First-principles data

crystal; space group; case; method; remark; result
amorphous In-Ga-Zn oxide (In:Ga:Zn = 2:1:1); -; "O atom (bonded to 3 In and 1 Zn; 3.52 Å from the defect) at an O vacancy (charge +2; the missing O was bonded to 1 In and 2 Ga; nearest metals In at 2.0 Å, Ga at 2.6 Å, Ga at 2.7 Å, Zn at 3.1 Å and Zn at 3.3 Å)"; r²SCAN; "not checked against measurements; a learned potential made the glass; without the cell's charged background, about 0.2 eV higher per unit of positive charge; with the core hole its sign may differ"; "initial-state ΔBE(O 1s) vs. the O mean in the defect-free film 0.31 eV; initial-state contribution to the O 1s binding energy shift, referenced to the same atom with no defect present -0.20 eV"
zirconium disilicide (ZrSi₂); Cmcm; Si on Zr's site paired with one Zr vacancy; r2SCAN + transition-state theory with r2SCAN vibrations; "this method missed its lab check on diffusion in compounds; a lower path may exist"; log10(D_defect,b / cm² s⁻¹) at 300 °C -42.0
Cu₄La₃P₄O₂; I4/mmm; DFT-r2SCAN optimised crystal structure; HSE06 + Boltzmann transport with a constant mean free path; "the same calculation in r2SCAN missed its lab check; a component's sign depends on the scattering that is assumed; may not be converged; so anisotropic that a polycrystal's value can lie far from the mean"; "ordinary Hall coefficient R0 at 295 K in a weak field parallel to a (negative for electron-like carriers) 15.8 ×10⁻¹⁰ m³/C; 295 K low-field ordinary Hall coefficient (B along c, electrons negative, holes positive) 2.59 ×10⁻¹⁰ m³/C; orientation-averaged normal Hall coefficient at 295 K (low field, negative for n-type conduction) 11.4 ×10⁻¹⁰ m³/C"
bare monoclinic HfO2(001); -; ordered monolayer of the phosphonic acid C11H25O4P (R-PO(OH)2 → RPO3H* + H*, R = 11-hydroxyundecyl, H* on a surface anion), 3.79 molecules per nm², 1 per cell; optB88-vdW on rev-vdW-DF2 geometries; "this kind of calculation missed its lab check; such changes were mostly too negative; includes a rearrangement of the surface"; coating-induced vacuum level shift without band bending -1.52 eV
gas-phase dissociation Ta(NtBu)(NMe2)3 → Ta(NMe2)3 + NtBu; -; -; B2GP-PLYP-D3(BJ)//ωB97X-D3(BJ); not checked against measurements; BDE at 0 K 6.42 eV
the gas-phase dissociative electron attachment e⁻ + FeCp(SiH3)(CO) → FeCp(CO)⁻ + SiH3; -; -; r2SCAN-D4//ωB97X-D3(BJ); not checked against measurements; thermochemical threshold Eth(0 K) 1.25 eV
the aqueous cleavage of the Si-N bond of Si(NHSiH3)F2-NHSiH3 (a cluster model of silicon nitride) by HF; -; 3 further explicit waters, etchant at 1 mol/L, associative path; LC-ωPBE-D3(BJ)/SMD//B3LYP-D4; this method missed its lab check; "relative Gibbs energy of the pre-reactive complex (25 °C, separated reactants as zero) 31.1 kJ/mol; ΔG(separated reactants → TS1) for Si-F formation with 2 H transfers at 25 °C 43.0 kJ/mol; Gibbs energy change from the separated reactants to the first intermediate (adduct) at 25 °C 19.0 kJ/mol; Gibbs free energy of the second intermediate (adduct) relative to the separated reactants at 25 °C -12.4 kJ/mol; ΔGPC relative to isolated reactants (T = 25 °C) -40.0 kJ/mol"
α-quartz germanium dioxide; -; Ge vacancy (V_Ge), charge -3, spin 1/2, about C1 symmetry, nucleus: Ge with 4 O at 1.73 to 1.74 Å, 4.46 Å from the atom with the most spin; PBEsol on HSE06 geometries; "this charge is never the stable one; another electronic state than HSE06's"; "⁷³Ge NQCC (eQV_zz/h) 6.34 MHz; spin density integrated over the atom's Voronoi cell 0.001 electrons"
non-crystalline In–Ga–Zn oxide with [In]:[Ga]:[Zn] = 10:1:1; -; In atom (bonded to 5 O at 2.04 to 2.23 Å), quenched, defect-free, sample ID 4; r2SCAN with semicore states; "such values missed their lab check, which had only other elements; a learned potential made the glass"; ¹¹⁵In C_Q 314 MHz
amorphous SiO₂ surface bearing 4.1 OH per square nanometer; -; "etch step (*O)2Si(OH)2 + HF(g) → (*O)SiF(OH)2 + *OH (HF breaking the Si-O back bond; once the site has reacted with 1 H2O), at the silicon atom originally bound to oxygen at 1.61, 1.63, 1.63 and 1.63 Å, with the 1.63 Å bond being cleaved, 1.45 nm² slab model"; transition-state theory on rev-vdW-DF2//r2SCAN+rVV10; "r2SCAN+rVV10 missed its lab check on barriers; one patch of a glass that a learned potential made; one site of one small amorphous model; the surface is metastable, as it has a lower form"; "log10(r/s⁻¹) for barrier crossing per vacant site from the gas at 1 Torr and 25 °C -9.1; log10(r/s⁻¹) for barrier crossing per vacant site from the gas at 1 Torr and 250 °C -4.3; log10(r/s⁻¹) for barrier crossing per vacant site from the gas at 1 Torr and 600 °C -1.8; log10(k/s⁻¹) for barrier crossing from the adsorbed state at 25 °C -8.3; log10(k/s⁻¹) for barrier crossing from the adsorbed state at 250 °C 0.4; log10(k/s⁻¹) for barrier crossing from the adsorbed state at 600 °C 4.9"
otherwise clean Ge(001)-2×1 having one B atom as dimer partner of the first atom; -; reaction H* + H* → H2(g) (recombinative desorption) at neighbouring atoms of two dimers in one row (Ge-H and Ge-H), in-plane supercell area 2.56 nm²; transition-state theory on rev-vdW-DF2//r2SCAN+rVV10; r2SCAN+rVV10 missed its lab check on barriers; "log10 of k in 1/s for the activated step at a temperature of 300 °C 2.7; log10 of k in 1/s for the activated step at a temperature of 400 °C 4.3; log10 of k in 1/s for the activated step at a temperature of 500 °C 5.5"
NH₂/NH-terminated amorphous Si₃N₄ (4.3 NH₂/nm², 4.3 NH/nm²); -; "tricarbonyl(1,3-cyclohexadiene)ruthenium adsorbed on a full inhibitor layer of acetylacetone (enol) (bound by Hacac + NH2* → C5H7O2* + NH3; 3.4 per nm²), less one molecule per cell,, in-plane cell area 1.16 nm²"; ωB97M-V//r2SCAN+rVV10; "not checked against measurements; one patch of a glass that a learned potential made; the slab has a lower form"; ΔE_ads for the molecularly adsorbed state (negative = stable) -0.86 eV
clean Ru(0001); -; "reaction HfCp2Cl2 → Hf(C5H5)2Cl* + Cl* (HfCp2Cl2 = dichlorobis(cyclopentadienyl)hafnium) at a full inhibitor layer of butanethiol (bound by BuSH → C4H9S* + ½ H2; 5.7 per nm²), 1.57 nm² surface unit cell, gas-phase pressure of 10 Pa"; transition-state theory on r2SCAN+rVV10; "not checked against measurements; a surface atom is drawn up, over an unknown barrier; from a constrained structure, not a true saddle; the inhibitors move aside, over an unknown barrier; with estimated vibrations"; "Arrhenius activation energy at 250 °C, relative to the adsorbed state 5.75 eV; log10(ν / s⁻¹) of the reaction out of the adsorbed state at 250 °C 11.6; log10 of the surface reaction rate constant relative to the adsorbed state, k in s⁻¹, T = 250 °C -43.8; log10 of the reactive sticking coefficient at 250 °C -57.1"
Ir/1H-TaS₂ monolayer with one upper-face S monovacancy (one Ir atom, no substrate); -; adatom site after deposition from below; rev-vdW-DF2; the same calculation in r2SCAN+rVV10 missed its lab check; height above the mid-plane of the sheet -1.75 Å
pseudomorphic Al₀.₂₅Ga₀.₇₅As layer on a GaAs(001) substrate; -; mean line of the regular Ga atoms inside the Al0.25Ga0.75As in a stack; r2SCAN ΔSCF on HSE06 geometries; "one small model of the interface; the alloy is an ordered stand-in; includes this model's interface dipole"; Ga 2p BE shift (reference: mean peak position inside the GaAs) 0.04 eV
non-crystalline In–Ga–Zn oxide with [In]:[Ga]:[Zn] = 5:1:3; -; "In atom (neighbours O at 2.04, 2.11, 2.22 and 2.23 Å; H at 1.84 Å; nearest metal In at 3.14 Å; 1.84 Å from the defect) at an O vacancy holding one H (charge -1; as H on metal; the missing O was bonded to 2 In, 1 Ga and 1 Zn; nearest metals In at 1.8 Å, In at 1.9 Å, In at 2.7 Å, In at 3.3 Å and Ga at 3.6 Å)"; r2SCAN ΔSCF; "not checked against measurements; a learned potential made the glass; it may ionize in a larger cell; metals trap two of the electrons, and in HSE06 such forms are almost never as stable as charge +1; without the cell's charged background, about 0.2 eV higher per unit of positive charge"; In 3d XPS binding energy shift vs. the mean over In atoms in the defect-free film -0.04 eV